Computed values

[r2SCAN] WN (tungsten mononitride) (space group #221), one added atom of osmium, on a W site, having kicked out the W atom: q_Bader(Os) = 0.58 e, local magnetic moment on Os = 0 μB, Ω_rel = 7.4 Å3, minimum Os-N distance = 2.04 Å
[r2SCAN] NiSi (space group Pnma), added Os atom, having taken the site of one Ni, which it pushed off: q_Bader(Os) = -1.64 e, local magnetic moment on Os = 0 μB, Ω_rel = 19.2 Å3, minimum Os-Si distance = 2.32 Å, minimum Os-Ni distance = 2.61 Å
[r2SCAN] TiSi2 (titanium disilicide) (space group #70), osmium diffusing by the vacancy mechanism, substitutional on the Ti site, paired with V_Ti, lattice parameters a < b < c: Bader charge on Os at the saddle point = -1.66 e, magnetic moment of Os at the transition state = 0 μB, relaxation volume at the saddle point = 4.2 Å3, shortest Os-Si interatomic distance at the saddle point = 2.25 Å
[r2SCAN] ZrC (space group Fm-3m), Os migration by the vacancy mechanism, on C's site, paired with a vacancy of C: Bader charge on Os at the saddle point = -0.73 e, magnetic moment of Os at the transition state = 0 μB, relaxation volume at the saddle point = 21.6 Å3, shortest Os-C interatomic distance at the saddle point = 1.99 Å, shortest Os-Zr interatomic distance at the saddle point = 2.29 Å